| Crystal | Symmetry | System | expt. | Method | Remark | Result |
|---|---|---|---|---|---|---|
| Hg4Te3S | P-43m | - | - | PET-OMat-S+D3(BJ) (machine-learned potential) | - | V/N 33 A^3/atom |
| In3GaAl3As7 | Cm | substitutional Ge impurity at the As site (site 3 of 7), site fraction 1/21 | - | PBE+D3(BJ) | doubtful: it includes the strain energy of another functional's geometry | substitutional energy 1.3 eV |
| WC-type TaN | - | - | - | DFT-PBEsol | - | electronic DOS in a window of about ±0.4 eV centered on the Fermi energy 0.068 states/eV per atom |
| 2H-GaP(10-10) slab | - | 6.7 Å thick | GaP (cubic, F-43m): electron affinity 4 eV | PBE+D3(BJ) | - | EA 3.8 eV |
| BaSrZrMnO6 | Pmmm | - | - | DFT-PBEsol | not the ground state; doubtful: it includes the strain energy of another functional's geometry | formation energy from the elements -2.8 eV/atom |
| Hf2Zr2CN3 | Imm2 | - | - | DFT-PBEsol | - | electronic DOS in a window of about ±0.4 eV centered on the Fermi energy 0.253 states/eV per atom |
| SnS(010) slab | Pnma | 8.0 Å thick | SnS (Pnma): ionisation energy 4.71 eV (single crystal, 300 K, XPS) | HSE06@PBE | - | ionisation energy 5.5 eV |
| 2H-MoSe2 | P63/mmc | Bi substituting for Mo, 1 in 8 | - | DFT-PBE | - | computed E_gap (HOMO-LUMO) 0.000 eV |
| wurtzite MgO | - | neutral missing O atom, periodic cell with 36 atoms | undoped MgO (Fm-3m): band gap 7.7 eV (direct, optical) | PBE0 | - | computed max. energy gap near E_F 3.771 eV; computed E_gap (HOMO-LUMO) 3.771 eV |
| Fe | Fm-3m | (001) surface, 6.8 Å film | - | DFT-PBEsol | - | avg. NN distance r_NN 2.419 Å; geometric slab thickness excluding atomic radii 5.779 Å; shortest interatomic distance 2.419 Å |
| RbLi4La | P6/mmm | (11-20) surface, 7.8 Å film | - | DFT-PBEsol | - | computed bandgap energy 0.0 eV |
| NiAl3 | P-6m2 | - | - | DFT (LDA) | - | electronic DOS in a window of about ±0.4 eV centered on the Fermi energy 0.420 states/eV per atom |